Simulation summary

ZrNb2Fe4Co [R3m], compare: mixture; LDA against the same mixture relaxed again; E(compound) − E(competing-phase mixture) in DFT-LDA -88 meV/atom
TaOs2 [I41/amd], compare: mixture; LDA against the same mixture relaxed again; E(compound) − E(competing-phase mixture) in DFT-LDA 9 meV/atom
Ti2NiB2 [Cmmm], compare: mixture; LDA against the same mixture relaxed again; E(compound) − E(competing-phase mixture) in DFT-LDA 33 meV/atom
Li3WO4(OH) [P-1], compare: mixture; LDA against the same mixture relaxed again; E(compound) − E(competing-phase mixture) in DFT-LDA 14 meV/atom
ThCu$_5$Sb$_3$ [Cmcm, orthorhombic], compare: mixture; LDA against the same mixture relaxed again; E(compound) − E(competing-phase mixture) in DFT-LDA 151 meV/atom
CuAuGa$_2$Al$_2$ [P4mm, tetragonal], compare: mixture; LDA against the same mixture relaxed again; E(compound) − E(competing-phase mixture) in DFT-LDA 38 meV/atom
Th$_2$TeS [P6$_3$/mmc, hexagonal], compare: mixture; LDA against the same mixture relaxed again; E(compound) − E(competing-phase mixture) in DFT-LDA 41 meV/atom
Ge$_2$SiO$_6$ [P4$_2$/mnm, tetragonal], compare: mixture; LDA against the same mixture relaxed again; E(compound) − E(competing-phase mixture) in DFT-LDA 11 meV/atom
TiV$_3$Co$_2$AlB$_{12}$ [Imm2, orthorhombic], compare: mixture; LDA against the same mixture relaxed again; E(compound) − E(competing-phase mixture) in DFT-LDA 20 meV/atom
Nb$_5$Si$_3$ [I4/mcm, tetragonal], compare: mixture; LDA against the same mixture relaxed again; E(compound) − E(competing-phase mixture) in DFT-LDA -54 meV/atom
HfIr12In3B2 [P-4m2], compare: mixture; LDA against the same mixture relaxed again; E(compound) − E(competing-phase mixture) in DFT-LDA 25 meV/atom
NbAs$_2$ [C2/m, monoclinic], compare: mixture; LDA against the same mixture relaxed again; E(compound) − E(competing-phase mixture) in DFT-LDA -89 meV/atom
Ca$_{11}$La$_3$Sm$_2$O$_{14}$ [P4mm, tetragonal], compare: mixture; LDA against the same mixture relaxed again; E(compound) − E(competing-phase mixture) in DFT-LDA 2 meV/atom
NaAl(CO3)2 [R-3], compare: mixture; LDA against the same mixture relaxed again; E(compound) − E(competing-phase mixture) in DFT-LDA -122 meV/atom
Ba$_3$FeTiN$_4$ [C2/c, monoclinic], compare: mixture; LDA against the same mixture relaxed again; E(compound) − E(competing-phase mixture) in DFT-LDA 9 meV/atom
Ir$_2$Zn$_3$Sn$_5$ [C2/c, monoclinic], compare: mixture; LDA against the same mixture relaxed again; E(compound) − E(competing-phase mixture) in DFT-LDA -19 meV/atom